Calculated properties

FrMgSb (P4/nmm)
functional: r2SCAN+rVV10
electron band mass: 0.33 mₑ

Ba2GaWO6 (R-3m)
functional: r2SCAN+U
electron band mass: 11.00 mₑ

Br2FPZn3 (#6)
functional: r2SCAN+rVV10
electron band mass: 0.28 mₑ

Sr(AsF3)(AsF6)2 (P212121)
functional: r2SCAN meta-GGA
electron band mass: 3.20 mₑ